| Formula | Symmetry | Case | Method | Remark | Result |
|---|---|---|---|---|---|
| rhombohedral InGa3AsSb3(11-20) | R3m, #160 | d_slab = 4.3 Å | HSE06 | - | EA 3.62 eV |
| HfSn3O8 | P2 | neutral O vacancy (site 1 of 4), 24-atom cell | r²SCAN+D3(BJ) | - | calculated width of the largest electronic gap close to EF 2.258 eV; calculated energy separation between the highest filled and lowest empty states 2.258 eV |
| CuAl5 | - | (110)-oriented slab, slab thickness ca. 9 Å, Miller indices {111} referred to the underlying cubic lattice | LDA | doubtful | mean density of states in a window of roughly ±0.2 eV centred on EF 0.438 states/eV per atom |
| Ca2MgRh3 | - | (10-10)-oriented slab, roughly 10 angstroms thick, using the ordered phase's crystallographic axes | HISS | - | work function 2.96 eV |
| rhombohedral MoCr7 | R-3m, #166 | vanadium-on-Cr substitution (site 3 of 3), 1 in every 28 substituted | LDA | - | mean density of states in a window of roughly ±0.4 eV centred on EF 0.813 states/eV per atom |
| orthorhombic Nb2WVS8 | Pmm2, #25 | - | rVV10 | - | mean density of states in a window of roughly ±0.4 eV centred on EF 0.623 states/eV per atom |
| orthorhombic Sr2Fe3O3S2 | Pbam, #55 | neutral vacant O site (VO) (3-fold site), 40-atom supercell | HSE03 | - | net μ_spin per cell 46 μB; max. atomic spin moment ms 3.454 μB |
| monoclinic Na2ThAg2Se4(0 0 1) | C2/m, #12 | d_slab = 6.9 Å | r2SCAN | - | ionisation energy 3.94 eV |
| tetragonal Ti2Pt2InBi(1 1 0) | I-42d, #122 | d_slab = 4.4 Å | r2SCAN | - | average nearest-neighbor distance 2.549 angstrom; film thickness measured between the outermost atomic centers 3.118 angstrom; closest atom–atom distance 2.436 angstrom |
| rhombohedral ZrP | R3m, #160 | S-on-P substitution (SP) (site 2 of 2), 1 in every 14 substituted | PET-OMAD-S (machine-learned potential) | - | substitutional energy -0.48 eV |
| hexagonal ZnMoN2(11-20) | P6_3/mmc, #194 | d_slab = 4.3 Å | r2SCAN | - | ionisation energy 4.36 eV |
| monoclinic Na2Li2ZrO4 | C2/m, #12 | - | HSE06 | - | average distance from O to its 3 nearest neighbors 2.022 angstrom |
| trigonal Ti3Nb2W2N7 | P3m1, #156 | Hf-on-W substitution (HfW) (site 2 of 2), doped with 12.5% hafnium | r2SCAN | - | mean density of states in a window of roughly ±0.4 eV centred on EF 0.386 states/eV per atom |
| tetragonal YAlSi(1 1 0) | I4_1md, #109 | d_slab = 5.7 Å | r2SCAN | - | work function 3.85 eV |
| orthorhombic VPd5(1 0 0) | Cmmm, #65 | d_slab = 7.7 Å | optPBE-vdW | doubtful: it includes the strain energy of another functional's geometry | surface energy γ 1.79 J m⁻² |
| tetragonal NbAu2(0 0 1) | I4/mmm, #139 | d_slab = 12.1 Å | HISS | - | calculated electronic band gap 0.00 eV |